DFT results

| Formula | Space group | Theory | Remark | Excess enthalpy over a mechanical mixture of I4/mmm Cs3Ag2Cl3Br2 and I4/mmm Cs3Ag2Cl3I2 [meV atom⁻¹] |
|---|---|---|---|---|
| tetragonal Ag2 Br1 Cl3 Cs3 I1 | #119 | WC | doubtful: it includes the strain energy of another functional's geometry | -0.382 |